DFT results

r2SCAN+U run on CrRhGeO6 (P42nm) finished: K/G = 2.05, longitudinal sound velocity = 8.18 km/s, S-wave velocity VS = 4.45 km/s, mean sound speed = 4.96 km/s, characteristic Debye temperature Θ = 691 K, amorphous limit of the lattice thermal conductivity = 2.1 W/m·K
r2SCAN run on Dy2Zn(SO4)2(TeO3)2 (P-1) finished: K/G = 1.65, longitudinal sound velocity = 4.19 km/s, S-wave velocity VS = 2.43 km/s, mean sound speed = 2.69 km/s, characteristic Debye temperature Θ = 336 K, amorphous limit of the lattice thermal conductivity = 0.88 W/m·K